DFT results

polar Pca2₁ phase of Hf₀.₅Zr₀.₅O₂ with 3.12 cat.% Sc and F on 1.56% of anion sites, stress-free, one quasi-random Zr16Hf15ScO63F cell, uniform polarization reversal with oxygen crossing the cation planes, through Pbcm | r2SCAN+rVV10 (remark: not checked against measurements) | switching barrier: 143.5 meV per formula unit | energy of the reversed state relative to the start, with the dopants left in place: 0.5 meV per formula unit | spontaneous polarization (half the charge switched along c): 66.4 μC/cm²